Computed values

- ordered InSb0.75As0.25 (space group Pm-3m): DFT-r2SCAN (remark: doubtful: the cell and its end members may not have kept one structure) mixing enthalpy with respect to Fm-3m InAs and Fm-3m InSb 32.84 meV/atom